DFT results

Q: What does r2SCAN give for NiPt (space group P-6m2)?
A: The reflectivity at 450 nm is 64 %, the reflectivity at 550 nm is 70 %, the reflectivity at 633 nm is 74 % and the reflectivity at 650 nm is 74 %.

Task: estimate the r2SCAN result for TbReB4 (space group Pbam).
Answer: reflectivity at 450 nm 42 %, reflectivity at 550 nm 44 %, reflectivity at 633 nm 44 % and reflectivity at 650 nm 45 %

Q: What does r2SCAN give for orthorhombic ScHf2Zr7 (space group Immm)?
A: The reflectivity at 450 nm is 54 %, the reflectivity at 550 nm is 55 %, the reflectivity at 633 nm is 57 % and the reflectivity at 650 nm is 57 %.

Q: What does r2SCAN give for cubic Rh2AgSn (space group Fm-3m)?
A: The reflectivity at 450 nm is 46 %, the reflectivity at 550 nm is 54 %, the reflectivity at 633 nm is 59 % and the reflectivity at 650 nm is 59 %.

Q: What does r2SCAN give for tetragonal Ca2Ni4GaP3 (space group P-4m2)?
A: The reflectivity at 450 nm is 36 %, the reflectivity at 550 nm is 48 %, the reflectivity at 633 nm is 53 % and the reflectivity at 650 nm is 55 %.

Q: What does r2SCAN give for Co4Pt5 (space group I4/mmm)?
A: The reflectivity at 450 nm is 67 %, the reflectivity at 550 nm is 70 %, the reflectivity at 633 nm is 72 % and the reflectivity at 650 nm is 72 %.

Task: estimate the r2SCAN result for monoclinic Y6BSe5 (space group C2/m).
Answer: reflectivity at 450 nm 19 %, reflectivity at 550 nm 23 %, reflectivity at 633 nm 27 % and reflectivity at 650 nm 28 %

Q: What does r2SCAN give for tetragonal V4Mo3Cr (space group P4/mmm)?
A: The reflectivity at 450 nm is 58 %, the reflectivity at 550 nm is 60 %, the reflectivity at 633 nm is 57 % and the reflectivity at 650 nm is 57 %.

Task: estimate the r2SCAN+rVV10 result for rhombohedral Ba3Zr2S6 (space group R-3c).
Answer: reflectivity at 450 nm 21 %, reflectivity at 550 nm 17 %, reflectivity at 633 nm 14 % and reflectivity at 650 nm 13 %

Q: What does r2SCAN give for monoclinic Ni2Ga (space group C2/m)?
A: The reflectivity at 450 nm is 48 %, the reflectivity at 550 nm is 59 %, the reflectivity at 633 nm is 63 % and the reflectivity at 650 nm is 64 %.

Q: What does r2SCAN give for Ca3CuAl3Ge2 (space group P-62m)?
A: The reflectivity at 450 nm is 54 %, the reflectivity at 550 nm is 58 %, the reflectivity at 633 nm is 59 % and the reflectivity at 650 nm is 59 %.

Q: What does r2SCAN give for orthorhombic Y4C5 (space group Pbam)?
A: The reflectivity at 450 nm is 30 %, the reflectivity at 550 nm is 30 %, the reflectivity at 633 nm is 32 % and the reflectivity at 650 nm is 34 %.